Computed values

an α-In2Se3-type monolayer of In2Te3 (uniform polarization reversal at fixed lattice) was studied in DFT (LDA) (remark: not checked against measurements; the gap closes away from the polar form, so it's sensitive to the k-mesh), where its switching barrier equals 42.06 meV per 5-atom cell.